Calculated properties

With a mean-field microkinetic model on r2SCAN+rVV10//rev-vdW-DF2 (worse than guessing on published processes), we obtain for thermal ALD of Rh on Rh(100) from [RhCl(PF3)2]2, then O2 (doses: 10 Pa for 2 s then 100 Pa for 10 s, with 5 s purges) (remark: this model missed its lab check; saturation is unsure, as dense layers rebuild the surface; no growth of Rh, with solid RhO2 favoured; that may be false, as this functional puts deposition too far uphill) a net growth per cycle (GPC) of Rh at 100 °C of 0.00 atoms/nm².